Computed values

| compound | space group | system | method | result |
|---|---|---|---|---|
| thiospinel CuTi$_2$S$_4$ | Fd$\bar{3}$m, No. 227 | ε$_{biax}$ = +2% in the (001) plane | MACE-MPA-0 (machine-learned potential) | total energy per atom referenced to zero strain 5.083 meV/atom; mean biaxial stress (tension positive) 2.360 GPa |
| Co$_3$Pd$_3$In$_2$Bi$_2$ | Pmm2, No. 25 | +2% biaxial (010) strain at constant perpendicular cell length | PET-OMat-S (machine-learned potential) | total energy per atom referenced to zero strain 10.18 meV/atom; mean biaxial stress (tension positive) 4.112 GPa |
| AsSbSTe$_2$ | - | 2D sheet, ε$_{biax}$ = +2% in plane | DFT-PBE | total energy per atom referenced to zero strain 6.662 meV/atom; avg. in-plane σ$_{2D}$ (tension > 0) 1.790 N/m |
| Si7C3 | R3m | +1.5% biaxial strain in the (0001) plane, other dimensions held | PET-OMAD-S (machine-learned potential) | total energy per atom referenced to zero strain 4.157 meV/atom; mean biaxial stress (tension positive) 3.269 GPa |